First-principles data

- Ti₃Ta₃C₄Si₂ (P3m1, #156): DFT-PBE lattice constant a 3.128 Å, lattice constant c 17.78 Å, density 8.714 g/cm³, mean distance to the nearest neighbour 2.243 Å, shortest distance from Ta to its first shell of neighbours 2.172 Å, longest distance from Ta to its first shell of neighbours 2.236 Å
- CdZn₂Te₃ (Imm2, #44): MACE-MPA-0 (machine-learned potential) shear modulus (Hill average) 17.03 GPa, Young's modulus (Hill average) 44.97 GPa